Computed values

HISS gives Ba<sub>2</sub>CaSbBr<sub>2</sub>Cl (P4/mmm) a computed direct band gap of 1.866 eV, a directionally averaged hole effective mass (harmonic mean) of 0.328 m0, a Hill shear modulus of 16.14 GPa, a Hill Young's modulus E<sub>H</sub> of 40.32 GPa, a c<sub>11</sub> of 58.69 GPa and a c<sub>12</sub> of 6.82 GPa.

SCAN gives Al<sub>3</sub>NP<sub>2</sub> (P3m1) a computed direct band gap of 0.541 eV.

HSE06 predicts that Mg2Cd4S5Se (Pmm2) has a computed direct band gap of 1.514 eV.

evGW0@r²SCAN gives LiAgGa2S4 (I-42m) a computed direct band gap of 3.037 eV.

TASK gives wurtzite InSb (-4.5% (0001) biaxial strain, out-of-plane dimension fixed) a computed direct band gap of 0.612 eV. Experimentally, unstrained InSb (cubic, F-43m) has a band gap of 0.18 eV (300 K).

PBEsol predicts that ZnIn<sub>2</sub>HfO<sub>6</sub> (R3) has a computed direct band gap of 2.360 eV.

HSE06 predicts that Cu<sub>2</sub>ZnSnSe<sub>4</sub> (I-42m) (under uniaxial strain of -2.4% in the [110] direction, other dimensions fixed) has a computed direct band gap of 0.701 eV, an E<sub>strained</sub> − E<sub>unstrained</sub> of 4.847 meV atom⁻¹ and a longitudinal stress in uniaxial tension (+) or compression (−) of -2.755 GPa. As measured, unstrained Cu2ZnSnSe4 (kesterite, I-4) has a band gap of 1.0 eV (approximate value).

MS2 gives KSrAs (F-43m) (on the lattice of KSrP) a computed direct band gap of 1.683 eV.

HSE06 gives CaWO<sub>4</sub> (P2/c) a computed direct band gap of 5.068 eV.

PBEsol gives hexagonal barium nickel trioxide (P63mc) (+3% uniaxial strain along [11-20]) a computed direct band gap of 1.185 eV.

RS-DDH predicts that KAlH<sub>2</sub> (Cmcm) has a computed direct band gap of 2.172 eV.

B3LYP+SOC gives HgZn<sub>3</sub>Se<sub>4</sub> (P-43m) (at the lattice parameters of HgZn<sub>3</sub>S<sub>4</sub>) a computed direct band gap of 2.036 eV.